Crystal, Space group, Case, Method, Remark, Result
InGa2N3(100), "Cmc2_1, No. 36", "N-terminated, with Ga beneath", DFT-r2SCAN, -, surface formation energy 1.83 J m⁻²
baddeleyite (zirconium(IV) oxide), -, F_O–Vac_Zr pair, DFT-r2SCAN, F_O–v_Zr can rearrange into a lower defect; v_Zr can rearrange into a lower defect, "binding energy ((F_O–Vac_Zr)′′′ formed from F_O^{•} + Vac_Zr′′′′, positive means attraction) 1.57 eV"
In3Te4, "R-3m, No. 166", "neutral Vac_Te defect, Wyckoff position 6c at (0, 0, 0.13), Te-rich limit", r²SCAN+rVV10, -, formation energy without structural relaxation 1.91 eV
Cs6GaSb3(001), "P2_1/m, No. 11", "Cs-terminated, with Cs and Sb beneath", r²SCAN+rVV10, -, surface formation energy 0.34 J m⁻²
diamond-cubic elemental silicon, -, "Sb diffusing interstitially, 1+ charge state", DFT-HSE06, "In r2SCAN a form with the displaced host atom further from the guest, or the host further rearranged, lies up to 0.3 eV below the lowest compact form", three-dimensional migration energy 0.92 eV
CdAlSbTe, "R3m, No. 160", Vac_Sb defect, DFT-HSE06, further charges may be stable, (2−/−) defect level above the top of the valence band 1.13 eV; (2−/−) defect level below the bottom of the conduction band 0.65 eV; (3−/2−) defect level above the top of the valence band 1.61 eV; (3−/2−) defect level below the bottom of the conduction band 0.17 eV
Fe3N2(012), "Pbcm, No. 57", "terminated by N (out of FeN), with Fe (out of FeN), Fe2N (out of Fe2N2) and FeN beneath", DFT-r2SCAN, -, WF 4.72 eV
Nb2RhPt(001), "I4/mmm, No. 139", "RhPt-terminated, with 2 Nb beneath and, on the other side, terminated by 2 Nb, with RhPt beneath", DFT-r2SCAN, -, avg. surface energy γs 2.76 J m⁻²; mean direction-averaged surface stress (tensile positive) 2.4 N/m
CuScS2, P3m1, Zr on Sc's site, DD-RSH-CAM, -, (0/+) defect level above the top of the valence band 1.76 eV; donor ionization energy (0/+) 0.51 eV; acceptor ionization energy (−/0) 2.21 eV; (−/0) defect level below the bottom of the conduction band 0.06 eV
Ti6C2O, "P4_2/mnm, No. 136", dilute limit of Co doping, DFT-r2SCAN, it replaces C, solution energy at the solubility limit 2.53 eV; volume change 10.3 Å³ per solute atom
Sc5Ir4Ag, P4/mmm, "(001) surface, ending in Ag over Sc", DFT-r2SCAN, -, WF 3.89 eV
monoclinic HfO2, P21/c, Ba on Hf's site next to Ba on Hf's site, DFT-r2SCAN, Ba_Hf–Ba_Hf(-2) has rearranged away from the named sites; the host may rearrange around Ba_Hf(0), "binding energy ((Ba_Hf–Ba_Hf)′′ formed from Ba_Hf′′ + Ba_Hf^{×}, positive means attraction) 1.44 eV"
Ba2CaUO6(010), "P2_1/c, No. 14", "O-terminated, with O and Ba2CaUO2 beneath", DFT-r2SCAN, -, position of filled surface states above the valence band edge 0.82 eV; mean in-plane tensile surface stress -0.4 N/m
Fe0.75Ni0.25Si, P213, random alloy, DFT-r2SCAN, -, enthalpy of mixing -32.5 meV per atom; Ω (regular solution model) -0.346 eV per shared site; ρ 6.48 g cm⁻³; volume in excess of the Vegard's law prediction -1.5 %
wurtzite GaN, P63mc, P on N's site next to Si on Ga's site, DFT-HSE06, -, total magnetization for charge state q = +1 0 μB
La3Ga5SnO14, P321, Zr on La's site, r²SCAN with HSE06 band edges, "By its imaginary polar vibration the perfect crystal would distort at 0 K, and these numbers are for the undistorted form", number of singly occupied orbitals in the +2 charge state 1; number of singly occupied orbitals in the +1 charge state 0.00; number of singly occupied orbitals in the -1 charge state 0.00
MgCdSi2As4, I-4, "In on Cd's site, in the growth that favours it most", r²SCAN with HSE06 band edges, -, formation energy with the Fermi level at midgap 0.37 eV
wurtzite aluminium nitride, -, B_Al–N_i pair, PBE0, -, "binding energy ((B_Al–N_i)^{•••} formed from B_Al^{•} + N_i^{••}, positive means attraction) 1.73 eV; binding energy ((B_Al–N_i)^{••} formed from B_Al^{•} + N_i^{•}, positive means attraction) 1.87 eV; binding energy ((B_Al–N_i)^{•} formed from B_Al^{×} + N_i^{•}, positive means attraction) 1.15 eV; binding energy ((B_Al–N_i)^{×} formed from B_Al^{×} + N_i^{×}, positive means attraction) 1.74 eV; binding energy ((B_Al–N_i)′ formed from B_Al^{×} + N_i′, positive means attraction) 1.70 eV"
Sr2VN3, "C2/c, No. 15", Mo_V defect, DD-RSH-CAM, further charges may be stable, (0/+) defect level above the top of the valence band 2.32 eV; donor ionization energy (0/+) 0.73 eV
c-Zr3N4, I-43d, "(100) surface, ending in half a plane of Zr over 2 N, from the bulk band edges", DFT-r2SCAN, -, CBM depth below vacuum 2.43 eV
hexagonal boron nitride, -, "Al diffusing interstitially, 3+ charge state", RPA+ on HSE06's orbitals, this method missed its lab check, (0 0 1) in-plane migration barrier 0.50 eV
Mg3ZnO4(010), "Pmmm, No. 47", "MgZnO2-terminated, with Mg2O2 beneath and, on the other side, Mg2O2-terminated, with MgZnO2 beneath", DFT-r2SCAN, -, avg. surface energy γs 1.03 J m⁻²; surface LUMO depth below the bulk conduction band minimum 0.64 eV; mean direction-averaged surface stress (tensile positive) 3.7 N/m
Ag2GaBSe4(110), "I-4, No. 82", "Se-terminated, with AgB beneath, from the bulk band edges", DFT-HSE06, -, E_vac − E_VBM 6.05 eV
magnesium selenate, "Cmcm, No. 63", "neutral Vac_Mg defect, magnesium chemical potential at its upper limit", DFT-r2SCAN, -, E_f 10.29 eV